[HSE03] (010) In1 Mg1 Ni1 surface in Pnma, 10.7 Å film (remark: doubtful: it includes the strain energy of another functional's geometry): surface energy = 1.0 J/m²
[GGA-PBEsol] V6PdSb in Pm-3, Ag substituting for Pd, 1 in 4: substitution energy = 1.4 eV
[PBEsol+DMFT] double perovskite LiLa2MoO6: largest lasting moment of a d shell in the paramagnet = 0.812 μB, largest instantaneous moment of a d shell = 1.624 μB
[PET-OMat-S (machine-learned potential)] Au1 Mg3 N1 in Pm-3m, neutral nitrogen monovacancy, 40-atom cell, from the pure elements: formation energy = 1.6 eV
[r²SCAN] Ir2 Ta1 Ti1 in P4/mmm, neutral titanium monovacancy, 32-atom cell, from the pure elements: formation energy = 2.4 eV
[AM05] Bi2 Sn1 Zr6 in P-62m (remark: doubtful: it includes the strain energy of another functional's geometry): formation energy = -0.4 eV per atom
[r²SCAN+SOC] Ca6Pd2Ge in P-62m, (10-10) surface, 13.4 Å film: density of states within about 0.2 eV of the Fermi level = 0.732 states/eV per atom
[SevenNet-0 (machine-learned potential)] In1 O6 Sb1 Sr2 in C2/m, nitrogen on the oxygen site (3-fold site), 1 in 18: substitution energy = 4.9 eV
[HSE] Ba3 Nb4 O15 Sr2 in P3m1: volume = 14 Å³ per atom
[GGA-PBEsol] Sc4Pt2CuZn in R-3m, (11-20) surface, 9.2 Å film: work function = 3.6 eV
[r²SCAN] (001) Mo6 Ta5 W1 surface in Immm, 13.5 Å film: density of states within about 0.2 eV of the Fermi level = 0.758 states/eV per atom
[DFT-LDA] In4PAs3 in R-3m, (11-20) surface, 9.9 Å film: work function = 4.8 eV